* RhCu (space group P4/mmm, #123): rSCAN (remark: doubtful: it includes the strain energy of another functional's geometry) ΔH$_{mix}$ from the Fm$\bar{3}$m end members Rh and Cu 143.9 meV/atom